Computed values

Within AM05, Ti<sub>2</sub>Mg<sub>2</sub>SrO<sub>7</sub> [Cm, #8] (Cm order with 50% unlike pairs) is found to have a calculated bandgap of 1.01 eV.